Simulation summary

Within rev-vdW-DF2, GaAs (P6₃/mmc) (at 1.5 GPa) (remark: doubtful) is found to have a c lattice constant of 6.544 Å.
Within PBE, CuInSSe (R3m) (-1% uniaxial strain along [11-20]) is found to have a c lattice constant of 20.15 Å, a ρ_calc of 5.133 g/cm^3, a mean nearest-neighbor separation of 2.440 Å, a shortest bond length from Se to its first coordination sphere of 2.659 Å, a longest center-to-vertex distance in the Se coordination polyhedron of 2.675 Å and an average transverse strain of 0.307 %.